hybrid DFT (HSE06) gives interstitial hydrogen near the interface between amorphous HfO2 and the underlying amorphous In2O3 (host a-In2O3, depth from interface 1: 0.9 Å, bonded neighbors: 1 O at q = +1, 1 In at q = -1) (remark: one site in one model; one charge is only metastable; its depth differs with its charge; this method missed its lab check) a defect level (+1/-1) above EV of a-In2O3 of 3.63 eV, a CTL (+1/-1) depth below the a-In2O3 CBM of -1.59 eV, a defect level (+1/-1) above EV of a-HfO2 of 3.91 eV and a CTL (+1/-1) depth below the a-HfO2 CBM of 1.65 eV.